Calculated properties

Formula; Space group; Functional; Calculated Eg (direct) [eV]; lab value
MgSiO3 majorite; -; r2SCAN; 5.94; MgSiO3 (enstatite, Pbca): band gap = 8.8 eV (300 K, normal-incidence specular reflectance)
KCoF4; P21/m; r2SCAN+U; 2.74; -
LuAlO3; R3c, rhombohedral; HSE06; 7.01; -
Bi2GeTeO8; P-1, triclinic; HSE06; 4.22; -